Calculated properties

crystal	space group	functional	result
InF3	No. 62	r²SCAN + spin-orbit coupling	magnitude of the valence-band spin splitting 0.00 meV; valence-band linear Rashba/Dresselhaus spin-splitting coefficient 0.00 eV Å; magnitude of the conduction-band spin splitting 0.00 meV; spin-splitting parameter α of the conduction band 0.00 eV Å
C6H16N4O6	No. 14	r²SCAN + spin-orbit coupling	magnitude of the valence-band spin splitting 0.00 meV; valence-band linear Rashba/Dresselhaus spin-splitting coefficient 0.00 eV Å; magnitude of the conduction-band spin splitting 0.00 meV; spin-splitting parameter α of the conduction band 0.00 eV Å
Zr7Cu4S16	No. 160	r²SCAN + spin-orbit coupling	magnitude of the valence-band spin splitting 0.00 meV; magnitude of the conduction-band spin splitting 0.00 meV
C7H7IN2O3	No. 2	r²SCAN + spin-orbit coupling	magnitude of the valence-band spin splitting 0.00 meV; valence-band linear Rashba/Dresselhaus spin-splitting coefficient 0.00 eV Å; magnitude of the conduction-band spin splitting 0.00 meV; spin-splitting parameter α of the conduction band 0.00 eV Å
TaTeO5	No. 1	r²SCAN + spin-orbit coupling	magnitude of the valence-band spin splitting 33 meV; magnitude of the conduction-band spin splitting 120 meV
ZrHf3S8	No. 166	r²SCAN + spin-orbit coupling	magnitude of the valence-band spin splitting 0.00 meV; valence-band linear Rashba/Dresselhaus spin-splitting coefficient 0.00 eV Å; magnitude of the conduction-band spin splitting 0.00 meV; spin-splitting parameter α of the conduction band 0.00 eV Å
ZnBaAsF	No. 129	r²SCAN + spin-orbit coupling	magnitude of the valence-band spin splitting 0.00 meV; valence-band linear Rashba/Dresselhaus spin-splitting coefficient 0.00 eV Å; magnitude of the conduction-band spin splitting 0.00 meV; spin-splitting parameter α of the conduction band 0.00 eV Å
ZrTl2Se3	No. 11	r²SCAN + spin-orbit coupling	magnitude of the valence-band spin splitting 0.00 meV; valence-band linear Rashba/Dresselhaus spin-splitting coefficient 0.00 eV Å; magnitude of the conduction-band spin splitting 0.00 meV; spin-splitting parameter α of the conduction band 0.00 eV Å
Be3K4O5	No. 15	r²SCAN + spin-orbit coupling	magnitude of the valence-band spin splitting 0.00 meV; valence-band linear Rashba/Dresselhaus spin-splitting coefficient 0.00 eV Å; magnitude of the conduction-band spin splitting 0.00 meV; spin-splitting parameter α of the conduction band 0.00 eV Å
alpha-Sn2Bi2O7	No. 9	r²SCAN + spin-orbit coupling	magnitude of the valence-band spin splitting 2 meV; magnitude of the conduction-band spin splitting 8 meV; spin-splitting parameter α of the conduction band 0.20 eV Å
C12H16K2MgN12O16	No. 12	r²SCAN + spin-orbit coupling	magnitude of the valence-band spin splitting 0.00 meV; valence-band linear Rashba/Dresselhaus spin-splitting coefficient 0.00 eV Å; magnitude of the conduction-band spin splitting 0.00 meV; spin-splitting parameter α of the conduction band 0.00 eV Å
C2H6N4S	No. 15	r²SCAN + spin-orbit coupling	magnitude of the valence-band spin splitting 0.00 meV; valence-band linear Rashba/Dresselhaus spin-splitting coefficient 0.00 eV Å; magnitude of the conduction-band spin splitting 0.00 meV; spin-splitting parameter α of the conduction band 0.00 eV Å
C29H28O4	No. 82	r²SCAN + spin-orbit coupling	magnitude of the valence-band spin splitting 0.00 meV; magnitude of the conduction-band spin splitting 0.00 meV
GaCdCsF6	No. 74	r²SCAN + spin-orbit coupling	magnitude of the valence-band spin splitting 0.00 meV; valence-band linear Rashba/Dresselhaus spin-splitting coefficient 0.00 eV Å; magnitude of the conduction-band spin splitting 0.00 meV; spin-splitting parameter α of the conduction band 0.00 eV Å
SnY2S4	No. 227	r²SCAN + spin-orbit coupling	magnitude of the valence-band spin splitting 0.00 meV; valence-band linear Rashba/Dresselhaus spin-splitting coefficient 0.00 eV Å; magnitude of the conduction-band spin splitting 0.00 meV; spin-splitting parameter α of the conduction band 0.00 eV Å
Ga5AgBa7Se15	No. 159	r²SCAN + spin-orbit coupling	magnitude of the valence-band spin splitting 0.00 meV; magnitude of the conduction-band spin splitting 0.00 meV; spin-splitting parameter α of the conduction band 0.06 eV Å
Li2SiF6	No. 136	r²SCAN + spin-orbit coupling	magnitude of the valence-band spin splitting 0.00 meV; valence-band linear Rashba/Dresselhaus spin-splitting coefficient 0.00 eV Å; magnitude of the conduction-band spin splitting 0.00 meV; spin-splitting parameter α of the conduction band 0.00 eV Å
MoRb2O4	No. 62	r²SCAN + spin-orbit coupling	magnitude of the valence-band spin splitting 0.00 meV; valence-band linear Rashba/Dresselhaus spin-splitting coefficient 0.00 eV Å; magnitude of the conduction-band spin splitting 0.00 meV; spin-splitting parameter α of the conduction band 0.00 eV Å
AlAg2KF6	No. 148	r²SCAN + spin-orbit coupling	magnitude of the valence-band spin splitting 0.00 meV; valence-band linear Rashba/Dresselhaus spin-splitting coefficient 0.00 eV Å; magnitude of the conduction-band spin splitting 0.00 meV; spin-splitting parameter α of the conduction band 0.00 eV Å
C13H11ClF2N2O3	No. 2	r²SCAN + spin-orbit coupling	magnitude of the valence-band spin splitting 0.00 meV; valence-band linear Rashba/Dresselhaus spin-splitting coefficient 0.00 eV Å; magnitude of the conduction-band spin splitting 0.00 meV; spin-splitting parameter α of the conduction band 0.00 eV Å
IrLiCs2H6	No. 164	r²SCAN + spin-orbit coupling	magnitude of the valence-band spin splitting 0.00 meV; valence-band linear Rashba/Dresselhaus spin-splitting coefficient 0.00 eV Å; magnitude of the conduction-band spin splitting 0.00 meV; spin-splitting parameter α of the conduction band 0.00 eV Å
ZnLi4TeO6	No. 5	r²SCAN + spin-orbit coupling	magnitude of the valence-band spin splitting 5 meV; magnitude of the conduction-band spin splitting 0.00 meV
AgSr2LiO4	No. 123	r²SCAN + spin-orbit coupling	magnitude of the valence-band spin splitting 0.00 meV; valence-band linear Rashba/Dresselhaus spin-splitting coefficient 0.00 eV Å; magnitude of the conduction-band spin splitting 0.00 meV; spin-splitting parameter α of the conduction band 0.00 eV Å
GaCo2BiS6	No. 11	r²SCAN + spin-orbit coupling	magnitude of the valence-band spin splitting 0.00 meV; valence-band linear Rashba/Dresselhaus spin-splitting coefficient 0.00 eV Å; magnitude of the conduction-band spin splitting 0.00 meV; spin-splitting parameter α of the conduction band 0.00 eV Å